α-cristobalite SiO2(101) slab with single (Q3) silanols at a coverage of 4.9 nm⁻², C atom (in C6H18HfN3; bonded to 3 H and N; one of 2 alike) of the adsorbed product of the step O-Hf(NEtMe)3* + NH3 → O-Hf(NH2)(NEtMe)2* + HNEtMe (earlier: Hf(NEtMe)4 binds at O-H and loses NEtMe as HNEtMe), surface concentration Γ = 0.61 nm⁻²; HSE06 ΔSCF on r²SCAN+rVV10 geometries (remark: not checked against measurements; the product may have lower forms); core-level C 1s binding-energy shift (relative to C bonded to 3 H and N in gaseous Hf(NEtMe)4) 0.00 eV